Calculations on Ga$_2$AlAs$_2$N (space group Pm) with DFT (PBEsol) yield a calculated VBM–CBM gap of 0.00 eV.

Calculations on the (110) chalcopyrite LiInTe$_2$ surface (space group I$\bar{4}$2d) (9.2 Å film) with HSE06@PBE yield a calculated VBM–CBM gap of 2.38 eV. In the lab, bulk LiInTe2 (tetragonal, I-42d) shows a band gap of 1.5 eV (direct).

Calculations on the (110) GaSnTe$_2$ surface (space group P4/mmm) (9.1 Å film) with rev-vdW-DF2 yield a calculated VBM–CBM gap of 0.00 eV.

With HSE03, we obtain for GeSb2SeTe3 (space group R3m) a calculated VBM–CBM gap of 0.47 eV.